First-principles data

* clean Pt(111), surface Pt atom (bonded to 9 Pt, and to Al of the adsorbate; level with the adsorbate-free surface's top heavy atom; one of 3 alike) beside reacted AlEt3 (split into C2H5Al (on Pt) and 2 × C2H5 (on Pt)), 0.94 nm⁻² coverage: r2SCAN on r2SCAN+rVV10 geometries (remark: other products may be lower) Bader charge of Pt (ground state) -0.45 e, Bader charge of Pt (with the core hole, counting its charge) -0.32 e
* additional platinum atom in the amorphous Si3N4 matrix, charge state q = 0, lowest-energy site per supercell, averaged over supercells: r2SCAN (remark: a learned potential made the glass; the guest binds to a flaw of the glass in some cells) Bader charge of Pt -0.34 e, net spin moment 0.0 μB